monoclinic Mg4Bi3SbO14 (space group #12); SevenNet-l3i5 (machine-learned potential); shear modulus (Hill average): 53.11 GPa; Young's modulus (Hill average): 138.3 GPa; Poisson's ratio (Hill average): 0.302; longitudinal speed of sound in a polycrystal: 5.444 km/s; transverse speed of sound in a polycrystal: 2.899 km/s; elastic Debye temperature: 412.5 K
trigonal Cd6SSeTe4 (space group #164); vdW-DF2; density of states within about 0.4 eV of the Fermi level: 0.428 states/eV per atom
rhombohedral Ti3Co4Pt (space group #166); HSE06 hybrid DFT; elastic constant C33: 355.3 GPa; elastic constant C44: 72.03 GPa; Poisson's ratio (Hill average): 0.338; longitudinal speed of sound in a polycrystal: 5.882 km/s; transverse speed of sound in a polycrystal: 2.910 km/s; elastic Debye temperature: 419.4 K
α-Bi2O3 (space group #14), +2% uniaxial strain parallel to [100]; GGA-PBEsol; hole mass (harmonic mean over directions): 1.226 m_e; energy relative to the unstrained cell: 1.150 meV/atom; uniaxial stress, positive in tension: 1.194 GPa
Cu3Au-type PtNi3; TPSS; density of states within about 0.2 eV of the Fermi level: 1.485 states/eV per atom; mean Fermi velocity: 2.649 10⁵ m/s; spin polarisation near the Fermi level: -66.32 %; largest spin moment on one atom: 0.723 μB
monoclinic SnGe2SeTe2 (space group #8), -0.75% uniaxial strain parallel to [010]; HSE06@PBE; calculated smallest direct gap: 0.726 eV
cubic TiIrCoAl (space group #216); MACE-MPA-0 (machine-learned potential); lowest optical phonon at the zone centre (negative if imaginary): 174.4 cm⁻¹
cubic Ba2FePbO6 (space group #225); TM (remark: not the ground state); density of states within about 0.2 eV of the Fermi level: 0.105 states/eV per atom; spin polarisation near the Fermi level: -14.50 %; largest spin moment on one atom: 2.774 μB